DFT results

When a Zn atom (bonded to 4 O; 3.81 Å from the defect) at an O vacancy (charge 0; the missing O was bonded to 1 In, 1 Ga and 1 Zn; nearest metals In at 1.4 Å, Ga at 1.4 Å, Zn at 2.6 Å, Zn at 3.4 Å and Zn at 3.5 Å) in amorphous InGaZnO4 of low density (5.24 g/cm³) is calculated with HSE06 on r2SCAN geometries (remark: such values missed their lab check; a learned potential made the glass), the nuclear quadrupole coupling constant C_Q of ⁶⁷Zn is -25.8 MHz. When an N atom (in C6H19N3OTa; bonded to 2 C and Ta; N-C 1.46 Å, N-Ta 1.98 Å; one of 2 alike) of the adsorbed product of the step O-Ta(NMe2)4* + H2O → O-Ta(NMe2)3(OH)* + HNMe2 (earlier: Ta(NMe2)5 binds at O-H and loses NMe2 as HNMe2) on (101)-oriented α-cristobalite SiO2 with a single-silanol surface concentration of 4.9 × 10¹⁴ cm⁻² (surface concentration Γ = 0.61 nm⁻²) is calculated with PBEsol ΔSCF on r2SCAN+rVV10 geometries (remark: its lab check passed, but had no case like this; the product may have lower forms), the nitrogen 1s ionisation energy referred to the adsorbate-free surface's vacuum level after calibration against a single measured line is 404.17 eV. When the reaction Hf(NEtMe)4 → HfC12H32N4(H)* (in which the surface's O-H bond parts, with what it took from the surface in brackets; Hf(NEtMe)4 = tetrakis(ethylmethylamido)hafnium) at a full inhibitor layer of trimethoxy(propyl)silane (bound by Si(nPr)(OMe)3 + H* → SiC5H13O2* + CH4O; 2.5 per nm²) on amorphous HfO2 with 6.7 OH per nm² (1.19 nm² cell) is calculated with optB88-vdW//r2SCAN+rVV10 (remark: not checked against measurements; one patch of a glass that a learned potential made; other bonds change too), the adsorbed-product state energy with respect to the isolated reactants is -0.14 eV. When the elementary step NH2* + O* → NH* + OH* on Ru(0001) is calculated with r2SCAN+rVV10//rev-vdW-DF2 (remark: not checked against measurements), the reaction energy at infinite separation of the adsorbed species is 0.03 eV.